DFT results

Compound; Symmetry; System; Method; Remark; Result; lab value
NH3 adsorbed on a Si–Ge dimer of the Si(100) surface under −2% strain; -; -; CCSD(T) embedded in MP2; -; "E_b (intact molecule) 1.31 eV; energy barrier for H migration 0.877 eV; binding energy of the dissociated molecule 2.33 eV; energy gain from molecular to dissociative adsorption 1.02 eV"; -
D03 LaMg3; -; -; DFT (PBE); -; "crystallographic density D_x 3.32 g/cm^3; signed distance to the hull of all other phases (positive above) -27 meV/atom; E_coh 2.32 eV atom⁻¹; N(E_F) 0.54 per eV per atom"; -
intermetallic ScNi4Al8; I4/mmm; -; DFT (PBE); -; heat of formation -0.58 eV atom⁻¹; -
ThRuSi3; I4mm; (101) surface; r2SCAN+rVV10; -; surface energy 1.93 J/m2; -
ThTe2 (thorium telluride); P-62m; (10-10) face; r2SCAN+rVV10; -; surface energy 0.43 J/m2; -
WS2, doped with 10^18.5 cm⁻³ Nb, grown at 650 °C with anion share 0.3; -; -; VASP (PBEsol); -; "log10 hole carrier concentration (cm-3) 17.94; supersaturation expressed as a chemical potential difference -0.699 eV"; -
Sr2TiGeO6; Fm-3m; -; r2SCAN meta-GGA; -; "crystallographic density D_x 5.69 g/cm^3; signed distance to the hull of all other phases (positive above) 9 meV/atom; E_coh 5.90 eV atom⁻¹"; -
PtSc3TeI2; R3m; -; r2SCAN+rVV10; -; "crystallographic density D_x 6.22 g/cm^3; signed distance to the hull of all other phases (positive above) 85 meV/atom; E_coh 4.68 eV atom⁻¹; N(E_F) 0.68 per eV per atom"; -
CuNb2PS2; P6_3mc; element: Cu, temperature: 600, vacancies: 0; PET-MAD, by classical dynamics; -; universal-potential MD activation energy Q for copper diffusion in the ideal crystal 0.44 eV; -
germanium containing 10^20.35 gallium atoms per cm³, grown in a 10^−1 bar hydrogen atmosphere at 400 °C and then heat-treated at 300 °C; -; -; VASP (PBEsol with hybrid band edges); in holes, at the solubility limit; log10 doping limit (cm⁻³) 20.12; -
CrTiO5; P-1; -; HSE06 hybrid DFT; -; computed direct gap E_g^dir 3.64 eV; -
PtHg4; Im-3m; -; DFT (PBE); -; heat of formation -0.13 eV atom⁻¹; formation enthalpy -0.0789 eV/atom